First-principles data

## decomposition of adsorbed Mo(PF3)6 to adsorbed Mo(PF3)5 and adsorbed PF3 on Mo(110) with 3.4 preadsorbed I atoms per nm², 1.75 nm² cell
optB88-vdW//rev-vdW-DF2 results
remark: the same calculation in rev-vdW-DF2 missed its lab check on clean surfaces' barriers; an adsorbed state may be short-lived; the barrier may be too high, as the path starts above the reactants' lowest state; only an estimate, as no saddle converged
reverse activation barrier from the separately adsorbed products: 3.50 eV

## decomposition of adsorbed CH3OH to adsorbed CH3 and adsorbed OH on Ru(10-15) with 8.9 preadsorbed O atoms per nm², 1.35 nm² cell
RPBE//rev-vdW-DF2 results
remark: the layer rearranges into a higher form than its reference, and a lower one may exist; the search may have missed a lower arrangement of the layer
reverse activation barrier from the separately adsorbed products: 1.55 eV